Zn2MnPN4 (space group Fmm2), In_{Zn} defect, 1 in 8; PBEsol+DMFT; largest long-lived d-shell local moment in the paramagnetic state: 4.347 μB; maximum short-time (τ = 0) d-shell moment: 4.423 μB
Au3Ag (space group Pmm2); LDA; near-Fermi-level density of states (DOS, window half-width ≈ 0.4 eV): 0.281 states/eV per atom
ordered Hf0.5Zr0.5Cu3 (space group R-3); PBEsol; near-Fermi-level density of states (DOS, window half-width ≈ 0.2 eV): 0.661 states/eV per atom; G_H: 31.62 GPa; Young's modulus (Voigt–Reuss–Hill average): 88.74 GPa; c11: 211.9 GPa; c12: 152.2 GPa; c13: 89.19 GPa
ordered Hf1.5Zr0.5N (space group C2/m); r2SCAN; lattice parameter a: 11.81 Å; cell length b: 3.243 Å; cell length c: 11.22 Å
AgSbGa2S5 (space group P3m1); PET-OMat-S+D3(BJ) (machine-learned potential); c11: 60.01 GPa; c12: 27.94 GPa; c13: 18.74 GPa; c33: 57.75 GPa; c44: -4.76 GPa
Hf2Zr2Zn2In5 (space group Pm); r2SCAN; near-Fermi-level density of states (DOS, window half-width ≈ 0.4 eV): 0.378 states/eV per atom; G_H: 58.81 GPa; Young's modulus (Voigt–Reuss–Hill average): 147.5 GPa; mixing energy relative to Zr4Zn2In5 and Hf4Zn2In5 in the P2/m structure: 0.200 meV atom⁻¹; VRH Poisson's ratio: 0.254; speed of sound (longitudinal, polycrystalline): 4.423 km/s
SrFeCoSi2, (100) film, about 12 Å thick; r2SCAN (remark: doubtful); near-Fermi-level density of states (DOS, window half-width ≈ 0.2 eV): 0.432 states/eV per atom; spin polarization ratio near the Fermi energy: -12.04 %; maximum site-projected spin moment: 2.266 μB
Au5Cu, (010) thin film, about 8 Å thick ({11-20} on the underlying hexagonal axes), with Li for the outermost Au; vdW-DF-cx; WF: 2.6 eV